Computed values

Experiment gives undoped SiC (phase not stated) a band gap of 3.26 eV. PBE predicts that B at the Si position in silicon carbide (I-4m2, No. 119) (-1.2% biaxial strain in the (001) plane, 1/16 doping) has a calculated largest eigenvalue gap in the neighborhood of the Fermi level of 1.302 eV and a calculated E_LUMO − E_HOMO of 0.000 eV.